Calculated properties

1. B2 Pt3 Y1 (P6/mmm), cell parameters taken from YRu3B2: r2SCAN density of states within about 0.2 eV of the Fermi level 0.577 states/eV per atom